Compound, Space group, Case, Functional, Remark, Room-temperature resistivity [micro-ohm cm], measured
Pt1 Y1, Pm-3m, -, r²SCAN, doubtful: two programs disagree under PBEsol, 10.4, -
Ag1 Al4 Ir2 Ni1, Cmmm, -, r²SCAN, -, 17.1, -
Zr2TaSi2, P4/mbm, -, PBEsol, -, 13.9, -
Ba1 Ca1 In2 Mg2, P-3m1, -, PBEsol, -, 41.9, -
Al1 Au1 Ni1 Zr1, P-6m2, -, r²SCAN, -, 39.1, -
O1 S3 Y4, Cmmm, -, PBEsol, -, 51.5, -
face-centered cubic Au, -, uniaxial strain ε = +0.75% along [111], PBEsol, -, 2.4, unstrained Au (Fm-3m): resistivity 2.35 μΩ cm (bulk)
IrO2, P42/mnm, -1.2% biaxial strain in the (110) plane, r²SCAN, -, 8.4, "unstrained IrO2 (rutile, P42/mnm): resistivity 49 μΩ cm (300 K)"